{"compound": "orthorhombic SnIn3Ag8", "space_group": "Imm2", "method": "SevenNet-0 (machine-learned potential)", "compression modulus [GPa]": 70}